{"compound": "CaCu₂O₃", "space_group": "No. 59", "system": "(1 0 0)-oriented surface, terminated by CaCu₂O₃ over CaCu₂O₃", "method": "r²SCAN", "displacement of surface calcium atoms away from the middle of the slab [angstrom]": 0.07, "displacement of surface copper atoms away from the middle of the slab [angstrom]": -0.09}
{"compound": "Cu₂ZnGaTe₄", "space_group": "No. 121", "system": "(1 0 1)-oriented surface, terminated by a half-occupied layer of Zn over Te", "method": "r2SCAN+rVV10", "displacement of surface zinc atoms away from the middle of the slab [angstrom]": -1.95}
{"compound": "rubidium nickel tribromide", "space_group": "No. 194", "system": "(112̄0)-oriented surface, terminated by Br over RbNiBr", "method": "r2SCAN+U+rVV10", "displacement of surface bromine atoms away from the middle of the slab [angstrom]": -0.07}
{"compound": "Y2S3", "space_group": "Pnma", "system": "(101) surface, ending in S over S and YS", "method": "r²SCAN", "displacement of surface sulfur atoms away from the middle of the slab [angstrom]": -0.01}
{"compound": "Ca4HfN4", "space_group": "P-1", "system": "(01-1) surface, ending in Ca over N", "method": "r²SCAN", "displacement of surface calcium atoms away from the middle of the slab [angstrom]": -0.02}
{"compound": "brannerite-type magnesium metavanadate", "system": "(0 1 0)-oriented surface, terminated by MgV₂O₆ over MgV₂O₆", "method": "r²SCAN", "displacement of surface magnesium atoms away from the middle of the slab [angstrom]": -0.19, "displacement of surface vanadium atoms away from the middle of the slab [angstrom]": -0.16}
{"compound": "YNiGa", "space_group": "No. 62", "system": "(0 0 1)-oriented surface, terminated by Y over NiGa", "method": "r²SCAN", "displacement of surface yttrium atoms away from the middle of the slab [angstrom]": -0.17}
{"compound": "Sr₆Bi₂PN", "space_group": "No. 14", "system": "(1 0 1̄)-oriented surface, terminated by Sr over Sr and Sr", "method": "r2SCAN+rVV10", "displacement of surface strontium atoms away from the middle of the slab [angstrom]": -0.32}
{"compound": "Zr₅Ge₃N", "space_group": "No. 193", "system": "(0001)-oriented surface, terminated by a half-occupied layer of Zr₂N over Zr₃Ge₃", "method": "r²SCAN", "displacement of surface zirconium atoms away from the middle of the slab [angstrom]": -0.03, "displacement of surface nitrogen atoms away from the middle of the slab [angstrom]": -0.44}
{"compound": "Ti5Ga3", "space_group": "P63/mcm", "system": "(10-11) surface, ending in Ti over Ga", "method": "r²SCAN", "displacement of surface titanium atoms away from the middle of the slab [angstrom]": -0.56}
{"compound": "Ca₃Au₃In", "space_group": "No. 62", "system": "(1 0 0)-oriented surface, terminated by Au over In", "method": "r²SCAN", "displacement of surface gold atoms away from the middle of the slab [angstrom]": -0.39}
{"compound": "MoP2", "space_group": "Cmc21", "system": "(100) surface, ending in MoP2 over MoP2", "method": "r²SCAN", "displacement of surface molybdenum atoms away from the middle of the slab [angstrom]": -0.17}
{"compound": "rock-salt niobium carbide", "system": "(1 1 0)-oriented surface, terminated by NbC over NbC", "method": "r²SCAN", "displacement of surface niobium atoms away from the middle of the slab [angstrom]": -0.19, "displacement of surface carbon atoms away from the middle of the slab [angstrom]": -0.01}
{"compound": "TaRuPd2", "space_group": "P4/mmm", "system": "(001) surface, ending in half a plane of Pd over TaRu", "method": "r²SCAN", "displacement of surface palladium atoms away from the middle of the slab [angstrom]": -0.24}
{"compound": "AgTiF₆", "space_group": "No. 2", "system": "(0 0 1)-oriented surface, terminated by a half-occupied layer of Ag over 2 F", "method": "r²SCAN", "displacement of surface silver atoms away from the middle of the slab [angstrom]": -2.21}
{"compound": "LaMnSi₂", "space_group": "No. 63", "system": "(1 5 0)-oriented surface, terminated by Mn over Si", "method": "r²SCAN", "displacement of surface manganese atoms away from the middle of the slab [angstrom]": -0.23}